formula  space group  case  theory  result  measured
GaScO3  R3c  keeping the InGaO3 lattice  PBEsol  lowest optical-branch frequency at the BZ center (negative for an imaginary mode) 150.8 cm⁻¹  -
cubic aluminium arsenide  -  uniaxial ε_[001] = +4.5%, ε_⊥ = 0  PBE  lowest optical-branch frequency at the BZ center (negative for an imaginary mode) 327.8 cm⁻¹; orientationally averaged electronic relative permittivity ε_r,∞ 10.02  unstrained AlAs (F-43m): electronic permittivity = 8.16 (300 K)